{"formula": "C-type Y2O3", "case": "substitutional Al on the Y site, charge +2, spin 1, on the Y site with 6 O at a mean 2.28 Å, about C2 symmetry, nucleus: Y with 6 O at 2.22 to 2.48 Å, 2.34 Å from the atom with the most spin, mean of 2 alike", "xc": "r2SCAN on HSE06 geometries", "remark": "the isotropic part lacks core polarization", "isotropic hyperfine constant a of yttrium-89 [MHz]": 2.73, "Y-89 axial HFCC b (A∥ = a_iso + 2b) [MHz]": 0.13}